{"formula": "Rb3Ce2ScTe6", "sg": "C2/m", "xc": "r2SCAN+rVV10", "net magnetic moment [μB/atom]": 0.0}